Within PBEsol on HSE06 geometries, Ag replacing Si (AgSi) in 3C-SiC (F-43m, #216) (3C polytype, charge 0, spin 3/2, about Td symmetry, nucleus: Ag with 4 C at 2.14 Å, part of the defect and with the most spin) (remark: transition-metal guests' couplings missed their lab check; the orbital term is left out, and may be large) is found to have an axial ¹⁰⁷Ag hyperfine coupling b (A∥ = a + 2b) of 0.00 MHz.

A Zn atom (bonded to 5 O; 3.72 Å from the defect) at an O vacancy (charge +2; the missing O was bonded to 3 In and 1 Zn; nearest metals In at 2.0 Å, Zn at 2.2 Å, In at 2.4 Å, In at 2.5 Å and In at 3.5 Å) in amorphous In-Zn mixed oxide with a molar In-to-Zn ratio of 1:1 was studied in HSE06 on r²SCAN geometries (remark: such values missed their lab check; a learned potential made the glass), where its quadrupole coupling C_Q of ⁶⁷Zn equals -29.8 MHz.

Within r²SCAN, a Ga atom (bonded to 5 O; 2.41 Å from the defect) at interstitial H (charge -1; as a hydroxyl; nearest metals Ga at 2.4 Å, Ga at 2.6 Å, Zn at 2.7 Å, Ga at 2.8 Å and In at 3.0 Å) in amorphous oxide with a metal composition of In:Ga:Zn = 1:4:1 (remark: not checked against measurements; a learned potential made the glass; it may ionize in a larger cell; metals trap two of the electrons, and in HSE06 such forms are almost never as stable as charge +1; without the cell's charged background, about 0.2 eV higher per unit of positive charge; with the core hole its sign may differ) is found to have an initial-state Ga 1s binding-energy shift (relative to its element's mean in the defect-free film) of 0.11 eV and an initial-state Ga 1s binding-energy shift (relative to the same atom without the defect) of -0.01 eV.

Within r²SCAN, B on Si's site near the interface of SiO2 on Si0.75Ge0.25(001) strained to Si (1.1 Å into the amorphous SiO2 from interface 1, at a site bonded to 4 O, Fermi level at the VBM of Si0.75Ge0.25, against α-rhombohedral B and Si) (remark: one site in one model; not checked against measurements) is found to have a formation energy (charge -1) of 2.28 eV.

an isolated Zn adatom on single-layer MoTe2 was studied in HSE06//r²SCAN+rVV10 (remark: the same calculation in r2SCAN+rVV10 missed its lab check on barriers), where its hopping diffusion barrier in the easiest direction equals 0.019 eV.

An O atom (neighbours Ga at 1.87 Å (which has 4 O), Zn at 1.97 Å (4 O), Zn at 2.05 Å (4 O), Zn at 2.07 Å (4 O)) in amorphous Ga-Zn mixed oxide with a molar Ga-to-Zn ratio of 1:1 (undefected host, quenched structure no. 7, broadening width 1 eV, energies corrected to reproduce the experimental peak in ZnO) was studied in LAK with a full core hole on r²SCAN geometries (remark: such values missed their lab check; a learned potential made the glass), where its onset of the O K-edge absorption (where the cross-section reaches 0.25 Mb) equals 532.73 eV, its centroid of the O K-edge absorption (over 528 to 548 eV) equals 538.41 eV and its peak energy of the O K-edge absorption (the only peak) equals 536.7 eV.

Within DD-PBE0 on HSE06 geometries, the Ti interstitial (Ti_{i}) in Ge (at the measured lattice, charge +1, spin 3/2, about Td symmetry, nucleus: Ge with 4 Ge at 2.45 Å, 8.49 Å from the atom with the most spin, mean of 12 alike) is found to have a net spin on the atom (in its Voronoi cell) of 0.002 electrons.

1L Al2SeTe2 (α-In2Se3 prototype, bottom→top Se-Al-Te-Al-Te) (polar form with its fourfold metal at the bottom, uniform polarization reversal at fixed lattice, starting from fourfold metal below and sixfold above, s = path length over all atoms) was studied in r²SCAN+rVV10 (remark: not checked against measurements), where its energy relative to the start at s = 0.37 Å equals 10.0 meV per 5-atom cell, its energy relative to the start at s = 0.75 Å equals 33.4 meV per 5-atom cell, its energy relative to the start at s = 1.27 Å equals 71.8 meV per 5-atom cell, its energy relative to the start at s = 1.63 Å equals 92.9 meV per 5-atom cell, its energy relative to the start at s = 2.03 Å equals 103.3 meV per 5-atom cell and its energy relative to the start at s = 2.52 Å equals 125.4 meV per 5-atom cell.

The complex formed by Hf replacing Zr and F replacing O (HfZr–FO) in monoclinic ZrO2 (charge 0, spin 1/2, on the O site with 3 Zr at a mean 2.09 Å, about C1 symmetry, nucleus: O with 4 Zr at 2.14 to 2.28 Å, 2.21 Å from the atom with the most spin) was studied in DD-PBE0 on HSE06 geometries, where its isotropic ¹⁷O hyperfine coupling a equals 1.33 MHz, its axial ¹⁷O hyperfine coupling b (A∥ = a + 2b) equals -6.03 MHz, its quadrupole coupling eQVzz/h of ¹⁷O equals -0.47 MHz and its net spin on the atom (in its Voronoi cell) equals 0.070 electrons.

C on Si's site next to interstitial Cr in diamond cubic Si (Fd-3m) (net spin 5 μB at charge +1 and 4 μB at charge 0, in a metastable form at charge +1) was studied in HISS (remark: the pair isn't bound at some charges; a lower electronic state isn't ruled out; such values missed their lab check), where its relaxation energy (charge +1, from the geometry of charge 0) equals 0.47 eV, its Huang Rhys factor (charge +1, from the geometry of charge 0) equals 18, its effective phonon energy (charge +1, along the +1/0 configuration coordinate) equals 26 meV, its effective phonon energy (charge 0, along the +1/0 configuration coordinate) equals 20 meV and its emission width at 0 K (hole capture at charge 0) equals 0.08 eV.

Within BEEF-vdW on rev-vdW-DF2 geometries, an ordered monolayer of the phosphonic acid C8H19O3P (R-PO(OH)2 → RPO3* + H2, R = octyl) on bare NiAl(110) (3.46 molecules per nm², 2 per cell) (remark: this kind of calculation missed its lab check; such changes were mostly too negative; the molecules pull a cation off the surface, and may etch it) is found to have a change in work function on coating of -1.68 eV.

Within r²SCAN, an added Cl atom in PtAl2 intermetallic (Fm-3m, #225) (kick-out configuration on an Pt site) is found to have a relaxation volume (192-site supercell) of 19.1 Å³, a distance from the defect atom to the nearest Al atom of 2.59 Å and a Bader charge of the Cl defect atom of -1.08 e.

A C atom (in C4H10AlO; bonded to 3 H and C; 0.6 Å above the adsorbate-free surface's top heavy atom) of the adsorbed product of the step O-H* + AlMe2(OiPr) → O-AlMe(OiPr)* + CH4 on α-Al2O3(0001) chlorinated to 5.1 terminal Cl and 5.1 bridging OH per nm² (adsorbed at an areal density of 0.73/nm²) was studied in PBEsol ΔSCF on r²SCAN+rVV10 geometries (remark: not checked against measurements; the product may have lower forms), where its core-level C 1s binding-energy shift (relative to C bonded to 3 H and C in gaseous AlMe2(OiPr)) equals 0.65 eV.

An O atom (bonded to 3 In and 1 Ga at 1.90 to 2.25 Å) in amorphous oxide with a metal composition of In:Ga:Zn = 2:3:1 (quenched structure 8, no defects) was studied in r²SCAN with semicore states (remark: such values missed their lab check; a learned potential made the glass), where its quadrupole coupling C_Q of ¹⁷O equals 2.54 MHz.

Within r²SCAN, an O atom (bonded to 4 In; 3.15 Å from the defect) at an O vacancy (charge +2; the missing O was bonded to 4 In; nearest metals In at 2.1 Å, In at 2.3 Å, In at 2.6 Å, In at 2.7 Å and In at 3.3 Å) in amorphous In2O3 (remark: not checked against measurements; a learned potential made the glass; without the cell's charged background, about 0.2 eV higher per unit of positive charge; with the core hole its sign may differ) is found to have an initial-state O 1s binding-energy shift (relative to its element's mean in the defect-free film) of 0.13 eV and an initial-state O 1s binding-energy shift (relative to the same atom without the defect) of 0.22 eV.

An O atom (of a hydroxyl; neighbours Ga at 1.90 Å (which has 4 O), Ga at 2.15 Å (6 O), In at 2.59 Å (5 O); H at 0.986 Å; 0.99 Å from the defect) at interstitial H (charge +1; as a hydroxyl; nearest metals Ga at 2.3 Å, Ga at 2.7 Å, In at 2.7 Å, Ga at 2.8 Å and Ga at 2.9 Å) in amorphous In-Ga mixed oxide with a molar In-to-Ga ratio of 1:2 was studied in r²SCAN (remark: such values missed their lab check; a learned potential made the glass; includes a lasting rearrangement of the glass), where its quadrupole coupling C_Q of ¹⁷O equals 5.80 MHz and its field-gradient asymmetry η equals 0.65.